DFT results

[transition-state theory on r2SCAN+rVV10] Si(001)-2×1 surface with a single subsurface Sn atom beneath the reactive site, otherwise clean, reaction H* + H* → H2(g) (recombinative desorption) at neighbouring atoms of two dimers in one row (Si-H and Si-H), 2.36 nm² cell (remark: this method missed its lab check on barriers): base-10 logarithm of the barrier-crossing rate constant in s⁻¹ at 400 °C = -1.3, base-10 logarithm of the barrier-crossing rate constant in s⁻¹ at 600 °C = 2.1, base-10 logarithm of the barrier-crossing rate constant in s⁻¹ at 800 °C = 4.2, base-10 logarithm of the barrier-crossing rate constant in s⁻¹ at 1000 °C = 5.7
[DFT (r2SCAN)] a-In2O3, In atom (with a share of the trapped electrons; neighbours O at 2.06, 2.07, 2.19 and 2.23 Å; nearest metal In at 2.99 Å; 3.21 Å from the defect) at interstitial H (charge -1; as a hydroxyl; nearest metals In at 2.6 Å, In at 2.7 Å, In at 2.7 Å, In at 3.2 Å and In at 3.2 Å) (remark: a learned potential made the glass; it may ionize in a larger cell; metals trap two of the electrons, and in HSE06 such forms are almost never as stable as charge +1; includes a lasting rearrangement of the glass): change in s-orbital occupation in the atomic sphere relative to the same atom in the defect-free structure = 0.07
[detailed balance with unit sticking on optB88-vdW//rev-vdW-DF2] C2H6 adsorbed on Mo(321) (remark: the same calculation in rev-vdW-DF2 missed its lab check on binding energies): log10 of the rate constant for desorption in s⁻¹ at 200 °C = 10.8, log10 of the rate constant for desorption in s⁻¹ at 300 °C = 11.4, log10 of the rate constant for desorption in s⁻¹ at 400 °C = 11.8
[HSE06 (partly with r2SCAN force constants) + T-matrix and Boltzmann transport] sapphire (Al2O3), Mo at the Al position (MoAl), neutral, 3 unpaired electrons, 1e20 defects/cm³ (remark: the same calculation in r2SCAN missed its lab check; leaves out scattering by the defect's spin or reorientation): phonon thermal conductivity normal to the c-axis at room temperature = 29.1 W/mK, c-axis lattice thermal conductivity κL at room temperature = 29.8 W/mK
[DFT (PBEsol)] Si(100)-(2×1):H with one H bonded to each Si of every dimer, band of the antisymmetric C-H stretch of CH3 bonded to N (the higher in wavenumber of 2 such; 3 modes per cell) at the reacting site after the step Si-H* + HfCp(NMe2)3 → Si-Hf(C5H5)(NMe2)2* + HNMe2, 1.2 nm² cell (remark: not checked against measurements; the product may have lower forms): absolute IR intensity A per cell (E-field perpendicular to the surface) = 3.5 km/mol
[rev-vdW-DF2//r2SCAN+rVV10] (benzene)(1,3-cyclohexadiene)ruthenium adsorbed on bare Cu2O(111), coverage 0.81 per nm², intact (remark: not checked against measurements; partly dissociated, with a bond stretched by over 18%): adsorption energy E_ads (negative = exothermic) = -1.08 eV
[PW6B95-D3(BJ)//ωB97X-D3(BJ)] the gas-phase reaction Ru(C2H5)Cp(CO)2 + cyclo[CH2SiH2CH2SiH2] → Ru(CH2SiH2CH2SiH2CH2CH3)Cp(CO)2, second reactant: a molecular model of a carbosilane ring of two Si; surface modeled: a low-k organosilicate (remark: not checked against measurements): ΔH_rxn at 298 K = -83.5 kJ mol⁻¹
[hybrid DFT (HSE06)] monoclinic ZnGaInO4 (P2/m), complex of a Ga vacancy and Al at the Ga position (VGa–AlGa), Ga and Zn ordered in rows, charge -2, spin 1/2, about Cs symmetry, nucleus: Al with 5 O at 1.81 to 1.91 Å, part of the defect, 1.83 Å from the atom with the most spin (remark: the isotropic part lacks core polarization): aluminum-27 A-tensor principal value closest to zero = -26.3 MHz, principal ²⁷Al hyperfine coupling of second-largest magnitude = -29.0 MHz, largest-magnitude principal value of the ²⁷Al hyperfine tensor = -29.0 MHz
[r2SCAN+rVV10] (100) surface of HfF4, reaction Hf(C2H5)2* + F* + Zn(C2H5)2(g) → Hf(C2H5)3* + ZnF(C2H5)(g) at a top Hf atom (originally bonded to 6 F), 1.52 nm² cell (remark: not checked against measurements): ΔE_uptake of the ligand = 1.71 eV
[DFT (r2SCAN)] polar o-phase HfO2 with Zr on 75% of cation sites, the dopants occupying neighbouring cation planes one after another, perpendicular to the Pca2_1 c axis, stress-free, Zr24Hf8O64 cell, uniform polarization reversal with oxygen crossing the cation planes, through Pbcm (remark: the same calculation in r2SCAN+rVV10 missed its lab check; real films switch at far lower fields): Ec (intrinsic, max. path slope, forward) = 15.5 MV/cm, intrinsic coercive field from the maximum slope of the switching path, backward = 15.5 MV/cm
[DFT (r2SCAN)] 2H-MoS2, complex of a S vacancy and N at the S position (VS–NS), 2H polytype, at the measured lattice, charge +1, atom: Mo with 1 N at 1.93 Å and 4 S at 2.37 Å, 1.9 Å from the defect: Mo Bader charge q (ground state) = 1.39 e
[DFT (r2SCAN)] TiN (Fm-3m), in uniaxial strain normal to (110), lateral lattice held (remark: run without spin, though a magnetic state lies lower at the highest stress; past the first instability in r2SCAN): ΔV/V0 at 9% tensile strain = 9.0 %, ΔV/V0 at 12% tensile strain = 12.0 %, ΔV/V0 at 15% tensile strain = 15.0 %, ΔV/V0 at 18% tensile strain = 18.0 %, ΔV/V0 at 21% tensile strain = 21.0 %, ΔV/V0 at 24% tensile strain = 24.0 %
[binary-encounter-Bethe (BEB) theory on Hartree-Fock orbitals with an ωB97M-V threshold] gaseous InH2(SiMe3), name: dihydrido(trimethylsilyl)indium (remark: not checked against measurements): 10 eV total electron ionisation (EI) cross-section = 0.346 Å², 12 eV total electron ionisation (EI) cross-section = 1.09 Å², 15 eV total electron ionisation (EI) cross-section = 2.82 Å², 20 eV total electron ionisation (EI) cross-section = 6.85 Å², 30 eV total electron ionisation (EI) cross-section = 12.2 Å², 50 eV total electron ionisation (EI) cross-section = 16.3 Å²
[rev-vdW-DF2//r2SCAN+rVV10] S adsorbed on clean Al(111), coverage 3.6 nm⁻², removal of one surface atom as Al(g), 0.83 nm² cell (remark: not checked against measurements; an upper bound): lowest removal energy found among the sites, with any ligands supplied by the surface = 3.98 eV
[LC-ωPBE-D3(BJ)/SMD//B3LYP-D4] Si–C scission (cluster: SiF3-CH3, model for: low-k OSG, etchant: H3PO4, solvent: water), 3 further explicit waters, etchant at 1 mol/L, associative path (remark: this method missed its lab check): Gibbs free energy barrier at 25 °C (largest rise from the reactants or any preceding minimum) = 158.5 kJ mol⁻¹, log10 k (Eyring, per bond, k in s⁻¹, 25 °C, 1 M etchant) = -15.0
[ωB97M-V/SMD//B3LYP-D4] aqueous cleavage of the Si-O bond of SiF2-O in the ring SiF2O(SiH2O)3 (a cluster model of SiO2) by acid hydrolysis with H3O⁺, 3 further explicit waters, etchant at 1 mol/L, associative path (remark: this method missed its lab check; probably too high, as the hydronium must stay beside the bond): Gibbs energy of the third reaction intermediate (adduct) minus the summed Gibbs energies of the individual reactants at 25 °C = 76.8 kJ mol⁻¹, Gibbs free energy of the product complex relative to the separated reactants at 25 °C = 57.0 kJ mol⁻¹
[r2SCAN+rVV10//rev-vdW-DF2] MoO(OH)Cl2 adsorbed on the Si-terminated (10-11) surface of hexagonal MoSi2 (remark: the same calculation in rev-vdW-DF2 missed its lab check; some starts fell apart, so it may be short-lived): ΔE_form (ref. Mo(s), HCl(g), H2O(g), H2(g)) = -3.86 eV
[a collision-limit estimate on ωB97M(2)//PBE0-D3(BJ)] gas-phase reaction Zr(NMe2)3(NEtMe) → Zr(NMe2)2(NEtMe) + NMe2 (remark: not checked against measurements): common logarithm of an upper bound on the high-pressure-limit rate constant in s⁻¹ at 200 °C = -21.2, common logarithm of an upper bound on the high-pressure-limit rate constant in s⁻¹ at 300 °C = -14.0, common logarithm of an upper bound on the high-pressure-limit rate constant in s⁻¹ at 400 °C = -8.9
[RPBE//r2SCAN+rVV10] H adsorbed on clean Cu(100), coverage 1.0 nm⁻², reaction 1/2 H2(g) → H(surface), 1.01 nm² cell (remark: r2SCAN+rVV10 missed its lab check): average reaction energy from zero to this coverage = 0.05 eV
[r2SCAN on r2SCAN+rVV10 geometries] freestanding (100)-oriented film of rocksalt MgO (Fm-3m, 7 cation layers thick), 3×3 cell, bare, doped with 1 Ca for Mg per 79 Å² cell, dopants in the outermost cation layer (remark: the same calculation in r2SCAN+rVV10 missed its lab check): segregation energy from the film's middle (negative if favorable) = -1.123 eV per Ca
[DD-r2SCAN] monoclinic HfO2, Ti in an interstitial position (Ti_i), net spin 0 μB at charge +4 and 1 μB at charge +3: generalized coordinate change ΔQ, charge states +4/+3 = 3.79 amu^½ Å, max. atomic displacement, +4/+3 = 0.30 angstrom
[HSE06 + Boltzmann transport with a constant mean free path] tetragonal Al2Pd2La (P4/nmm), r2SCAN structure (remark: not checked against measurements): transverse ordinary magnetoresistance Δρ/ρ0 (three-axis mean, B × mean free path = 100 T·nm) = 2.8 %, transverse ordinary magnetoresistance Δρ/ρ0 (three-axis mean, B × mean free path = 1000 T·nm) = 71 %, three-axis-averaged longitudinal orbital magnetoresistance at Bλ = 100 T·nm = 1.4 %, three-axis-averaged longitudinal orbital magnetoresistance at Bλ = 1000 T·nm = 25 %
[detailed balance with unit sticking on rev-vdW-DF2] Al-terminated Al3Ti(110) slab carrying adsorbed Al(N(CH3)2)(CH3)2 (remark: this method missed its lab check on binding energies; some starts fell apart, so it may be short-lived): log10 of the rate constant for desorption in s⁻¹ at 200 °C = 2.3, log10 of the rate constant for desorption in s⁻¹ at 300 °C = 5.2, log10 of the rate constant for desorption in s⁻¹ at 400 °C = 7.3
[ωB97X-D3(BJ)] gaseous Si(nPr)⁻, triplet, anion of: propylsilicon: Si–C distance (center to ligand) = 1.976 angstrom
[r2SCAN+rVV10] Gd-substituted wurtzite AlN (33.3% cation-site substitution), (0001) film at +1% biaxial strain, one quasi-random Al32Gd16N48 cell, single domain (remark: not checked against measurements): stiffness matrix element C11 = 239 GPa, stiffness matrix element C12 = 122 GPa, stiffness matrix element C13 = 114 GPa, stiffness matrix element C33 = 229 GPa, stiffness matrix element C44 = 74 GPa
[DFT (PBEsol)] cubic CoSi2 (Fm-3m), randomly placed Si atoms on Co sites, 12.1 per 100 lattice sites, or 36% of the Co sites (remark: a cell changed shape, which a film might not allow): minimum interatomic distance r_min for Co-Co pairs = 3.70 angstrom, shortest Co–Si distance = 2.23 angstrom, minimum interatomic distance r_min for Si-Si pairs = 2.33 angstrom
[DFT (r2SCAN)] beta-Si3N4, complex of O in an interstitial position and O in an interstitial position (O_i–O_i), charge 0, C1 symmetry, local vibrational mode: the highest of 2 found about its light atoms, mainly a stretch of N-N (remark: further local modes may be missing): ν_harm = 1596 cm-1, harmonic LVM frequency (defect nitrogen as ¹⁵N instead of ¹⁴N) = 1567 cm-1, harmonic vibrational wavenumber after ¹⁴N → ¹⁵N isotopic substitution of one N atom 1.24 Å from the defect's N = 1572 cm-1
[r2SCAN-D4//ωB97X-D3(BJ)] the gas-phase dissociation NI → N + I (remark: not checked against measurements): energy required to break the bond at T = 0 K = 1.89 eV
[r2SCAN+rVV10] the 180° domain wall on (010) in polar orthorhombic (Pca21) ZrO2, with the tetragonal pattern kept and the polar layers in register, strained across the polar axis by +1.5% along a and 0% along b (remark: not checked against measurements): domain wall energy = 303.5 mJ/m², DW motion barrier for a uniform one-step displacement of the whole wall, O confined to its cation tetrahedron = 19.1 mJ/m², critical field for rigid domain-wall motion at 0 K with oxygen remaining in its cation tetrahedron = 1.6 MV/cm, difference in polarization between the two sides of the wall, O staying in its cation tetrahedron = 101.4 μC/cm², expansion across the domain wall = 10 pm
[DFT (PBEsol)] cubic zinc-blende Al0.75Sc0.25N with 33.3% of the cations substituted by Ga, stress-free, one quasi-random Al20Ga16Sc12N48 cell: unit-cell edge length a = 4.534 angstrom
[PBE0-D3(BJ)] gaseous ScCp2(nPr): closest Sc-C separation between the central atom and its ligands = 2.210 angstrom, largest Sc-C separation between central Sc and a ligand C = 2.490 angstrom, IAO atomic charge at the Sc center = 1.24 e, Bader charge of the central Sc atom = 1.78 e
[HSE06 (partly with r2SCAN force constants) + T-matrix and Boltzmann transport] c-BAs, F at the As position (FAs), charge +1, 1 unpaired electron, F relaxed off the site, no free-carrier scattering, 1e20 defects/cm³, 300 K, relaxation-time approximation (remark: the same calculation in r2SCAN missed its lab check on dopants that give free carriers; leaves out scattering by the defect's spin or reorientation; from a small supercell, whose images affect the defect strongly): cut-off frequency below which phonon modes account for 50% of the lattice heat conduction = 1.7 THz, phonon mean free path Λ corresponding to a normalized cumulative thermal conductivity of 50% = 830 nm